First-principles data

Crystal	Space group	Functional	C44 [GPa]	VRH Poisson's ratio	Polycrystalline longitudinal elastic wave velocity v_l [km s⁻¹]	Aggregate shear-wave velocity V_S [km s⁻¹]	Debye temperature from elastic wave velocities [K]
stannite Cu2HgSiTe4	#121	PBEsol	31.80	0.322	3.633	1.862	206.2